First-principles data

According to r2SCAN, C substituting for N in Sc3N2 (space group R-3m, no. 166) (1 in 14) has a unit-cell parameter a of 3.224 Å, a c of 24.12 Å, an avg. dopant–NN distance (6 neighbors) of 2.258 Å and a relative change in volume per atom of 0.923 %.
According to r2SCAN, Mg2ZnN2 (space group I4/mmm, no. 139) has a unit-cell parameter a of 3.128 Å, a c of 12.13 Å, a crystal density of 3.973 g/cm³, an average nearest-neighbor distance of 1.955 Å and a shortest nearest-neighbor distance of 1.825 Å.
According to r2SCAN, As substituting for Sn (9-fold site) in Ca2NiSn2 (space group C2/m, no. 12) (1 in 12) has a unit-cell parameter a of 11.06 Å, a unit cell dimension b of 4.527 Å, a c of 10.92 Å, a mean nearest-neighbor distance dNN of the dopant site of 2.458 Å and a relative change in volume per atom of -1.697 %.
According to r2SCAN, Zn substituting for Ni in MnNiN2 (space group I-42d, no. 122) (1 in 8) has a unit-cell parameter a of 4.299 Å, a c of 8.437 Å, an avg. dopant–NN distance (4 neighbors) of 1.977 Å and a relative change in volume per atom of 1.148 %.